Simulation summary

crystal  symmetry  system  method  remark  result
MnP-type nickel monosilicide  -  -  DFT-PBEsol  -  electronic DOS in a window of about ±0.2 eV centered on the Fermi energy 0.264 states/eV per atom
ZrTaMo2Se8  -  sheet  DFT (LDA)  -  electronic DOS in a window of about ±0.2 eV centered on the Fermi energy 0.696 states/eV per atom
Mo2N  I41/amd  -  PW91  -  electronic DOS in a window of about ±0.2 eV centered on the Fermi energy 0.681 states/eV per atom
trigonal MoReS₃Se  P3m1, trigonal  -3% biaxial strain in the (0001) plane  PBE+D3(BJ)  -  electronic DOS in a window of about ±0.2 eV centered on the Fermi energy 0.252 states/eV per atom; energy relative to the unstrained structure 21.21 meV/atom; mean in-plane normal stress in the tension-positive convention -7.362 GPa
cubic CaTl₃  Pm3̄m, cubic  -  DFT-r2SCAN  -  electronic DOS in a window of about ±0.2 eV centered on the Fermi energy 0.522 states/eV per atom
rhombohedral NbSiC₂  R3m, rhombohedral  -  DFT-PBEsol  -  electronic DOS in a window of about ±0.2 eV centered on the Fermi energy 0.458 states/eV per atom; Fermi velocity averaged over the Fermi surface 3.422 10⁵ m/s
trigonal MnFeTe₂  P3̄m1, trigonal  +1% uniaxial strain along [0001], other dimensions held  DFT-PBE  doubtful  electronic DOS in a window of about ±0.2 eV centered on the Fermi energy 0.464 states/eV per atom; near-E_F spin polarization 39.37 %
orthorhombic TiVSiGe  Pmm2, orthorhombic  +3.6% biaxial strain in the (001) plane  DFT-PBE  -  electronic DOS in a window of about ±0.2 eV centered on the Fermi energy 0.681 states/eV per atom; energy relative to the unstrained structure 30.32 meV/atom; mean in-plane normal stress in the tension-positive convention 8.590 GPa
TiSnS₂Se₂  -  ultrathin sheet  DFT (LDA)  -  electronic DOS in a window of about ±0.2 eV centered on the Fermi energy 0.205 states/eV per atom
cubic lithium aluminide (LiAl)  Fd3̄m, cubic  on the lattice of LiIn  DFT-PBEsol  -  electronic DOS in a window of about ±0.2 eV centered on the Fermi energy 0.229 states/eV per atom; Fermi velocity averaged over the Fermi surface 5.847 10⁵ m/s
hexagonal HfAl  P6̄m2, hexagonal  -1% uniaxial strain along [1-100]  DFT-PBE  -  electronic DOS in a window of about ±0.2 eV centered on the Fermi energy 1.104 states/eV per atom; Fermi velocity averaged over the Fermi surface 3.727 10⁵ m/s; energy relative to the unstrained structure 0.353 meV/atom; uniaxial stress σ (positive in tension) -0.506 GPa
trigonal CoAg₂Cu₅  P3m1, trigonal  -  DFT-PBE  -  electronic DOS in a window of about ±0.2 eV centered on the Fermi energy 0.491 states/eV per atom; near-E_F spin polarization -37.18 %; highest spin magnetic moment among all atomic sites 1.734 μB
rock-salt VN  Fm-3m  -  MS2  -  electronic DOS in a window of about ±0.2 eV centered on the Fermi energy 0.818 states/eV per atom; Fermi velocity averaged over the Fermi surface 4.301 10⁵ m/s
rhombohedral ordered Ge₀.₂Si₀.₈C  R3m, rhombohedral  at 1.5 GPa  rev-vdW-DF2  -  electronic DOS in a window of about ±0.2 eV centered on the Fermi energy 0.168 states/eV per atom
orthorhombic FePdNi  Imm2, orthorhombic  -3% uniaxial strain along [010]  DFT (LDA)  -  electronic DOS in a window of about ±0.2 eV centered on the Fermi energy 0.733 states/eV per atom; Fermi velocity averaged over the Fermi surface 3.610 10⁵ m/s; near-E_F spin polarization -56.11 %; highest spin magnetic moment among all atomic sites 2.834 μB
PdNi3In2  P-6m2  -  DFT-PBE  -  electronic DOS in a window of about ±0.2 eV centered on the Fermi energy 0.938 states/eV per atom
monoclinic SnGeSi  C2/m, monoclinic  -  PBEsol+SOC  -  electronic DOS in a window of about ±0.2 eV centered on the Fermi energy 0.091 states/eV per atom
orthorhombic ordered Ta₀.₅Nb₀.₅O₂  Cmmm, orthorhombic  -  DFT-r2SCAN  -  electronic DOS in a window of about ±0.2 eV centered on the Fermi energy 0.436 states/eV per atom
SnSi3C2Ge2  Pm  +4.5% shear strain between [001] and [010]  DFT-PBE  -  electronic DOS in a window of about ±0.2 eV centered on the Fermi energy 0.258 states/eV per atom; energy relative to the unstrained structure 3.961 meV/atom; shear stress component 1.780 GPa
CrCoAs2  Pmc21  -  DFT-PBE  -  electronic DOS in a window of about ±0.2 eV centered on the Fermi energy 0.653 states/eV per atom; near-E_F spin polarization -9.93 %; highest spin magnetic moment among all atomic sites 1.594 μB
As2P5I3  Cm  at 2 GPa  DFT (LDA)  doubtful  electronic DOS in a window of about ±0.2 eV centered on the Fermi energy 0.331 states/eV per atom
trigonal copper indium oxide (CuInO₂)  P3m1, trigonal  -  PBEsol+U  -  electronic DOS in a window of about ±0.2 eV centered on the Fermi energy 0.370 states/eV per atom; Fermi velocity averaged over the Fermi surface 1.918 10⁵ m/s
cubic V₂WRe  Fm3̄m, cubic  -  DFT-PBEsol  -  electronic DOS in a window of about ±0.2 eV centered on the Fermi energy 0.429 states/eV per atom; Fermi velocity averaged over the Fermi surface 7.011 10⁵ m/s; arithmetic mean of the Voigt and Reuss shear moduli 124.8 GPa; Hill Young's modulus E_H 327.1 GPa; elastic stiffness coefficient c11 494.4 GPa; elastic stiffness coefficient c12 184.0 GPa
orthorhombic RuNbO₄  Cmmm, orthorhombic  +2.4% biaxial strain in the (100) plane, other dimensions held  revPBE  -  electronic DOS in a window of about ±0.2 eV centered on the Fermi energy 0.634 states/eV per atom; near-E_F spin polarization -19.78 %; highest spin magnetic moment among all atomic sites 0.280 μB